With transition-state theory on r2SCAN+rVV10 (no better than guessing on published processes), we obtain for the initial uptake of MoCl5 with no inhibitor on bare Mo(110) versus amorphous SiO2 with 4.1 F per nm² (p_precursor = 10 Pa) (remark: this method missed its lab check on sticking probabilities; first steps on ideal surfaces, not a film's selectivity; one patch of a glass that a learned potential made; the limits are for a further step that takes 1 s or no time; the slab has a lower form; this approach missed its lab check on selectivity; uptake on Mo(110) may be too high) a lower limit of log10 of the uptake rate on Mo(110) over that on fluorinated SiO2 (250 °C) of 10.7, a lower limit of log10 of the uptake rate on Mo(110) over that on fluorinated SiO2 (400 °C) of 9.4, a lower limit of log10 of the uptake rate on Mo(110) over that on fluorinated SiO2 (550 °C) of 8.6, a upper limit of log10 of the uptake rate on Mo(110) over that on fluorinated SiO2 (250 °C) of 13.8, a upper limit of log10 of the uptake rate on Mo(110) over that on fluorinated SiO2 (400 °C) of 14.8 and a upper limit of log10 of the uptake rate on Mo(110) over that on fluorinated SiO2 (550 °C) of 15.4.